First-principles data

r²SCAN gives Sc4ZrIn3 in I4/mmm a reflectivity (450 nm) of 44 %, a reflectivity (550 nm) of 53 %, a reflectivity (633 nm) of 54 % and a reflectivity (650 nm) of 53 %. r2SCAN+U predicts that FeSiO3 orthopyroxene has a number of 3d electrons per iron atom in filled states of 6.2, a centre of gravity of the occupied Fe 3d states with respect to the top of the valence band of -3.53 eV, a number of 3p electrons per silicon atom in filled states of 0.9, a centre of gravity of the occupied Si 3p states with respect to the top of the valence band of -6.74 eV, a number of 2p electrons per oxygen atom in filled states of 5.2 and a centre of gravity of the occupied O 2p states with respect to the top of the valence band of -5.02 eV.